At the HSE06 on r2SCAN geometries level, an O atom (bonded to 2 In and 2 Zn at 1.98 to 2.36 Å) in low-density amorphous InGaZnO4 (5.24 g/cm³) (defect-free, quenched sample 3) (remark: such values missed their lab check; a learned potential made the glass; the sign means little, as η is near 1) shows a ¹⁷O quadrupole coupling C_Q (eQV_zz/h) of 2.56 MHz.